bare Mo(110) surface versus an amorphous Si3N4 surface with 4.3 NH2 per nm² and 4.3 NH per nm², initial uptake of MoCl5 after the inhibitor benzaldehyde (100 Pa; a full layer wherever it stays), precursor supplied at 10 Pa
functional: transition-state theory on rev-vdW-DF2//r2SCAN+rVV10 (no better than guessing on published processes)
remark: this method missed its lab check on sticking probabilities; first steps on ideal surfaces, not a film's selectivity; one patch of a glass that a learned potential made; the limits are for a further step that takes 1 s or no time; the slab has a lower form; this approach missed its lab check on selectivity; uptake on Mo(110) may be too high; uptake on Si3N4 may be too high
lower bound on the base-10 logarithm of the uptake rate on Mo(110) relative to Si3N4 at 550 °C: 0.4
upper bound on log10 of the uptake-rate ratio, Mo(110) to Si3N4, at 550 °C: 1.4